DFT results

DFT-r2SCAN predicts that RuO2 [P42/mnm, No. 136] (rutile-type structure, uniaxial tension along [110], other stresses relaxed) (remark: run without spin, though a magnetic state lies lower at the highest stress; past the first instability in r2SCAN) has a length of the most stretched Ru–O bond at 5% tensile strain of 2.014 Å, a length of the most stretched Ru–O bond at 6.2% tensile strain of 2.035 Å, a length of the most stretched Ru–O bond at 7.5% tensile strain of 2.055 Å, a length of the most stretched Ru–O bond at 8.8% tensile strain of 2.067 Å and a length of the most stretched Ru–O bond at 9.4% tensile strain of 2.065 Å.